Computed values

- hexagonal AuSn(10-10) contact on InSe(0001) [P63/mmc]: r2SCAN+rVV10 with HSE06 band edges (remark: this method failed a lab check: a barrier's change between two metals on one substrate) electron barrier -0.19 eV, hole barrier 1.31 eV
- cubic LaRu2(111)/trigonal TiS2(0001): r2SCAN+rVV10 (remark: this method failed a lab check: work of separation) work of separation 2.09 J/m²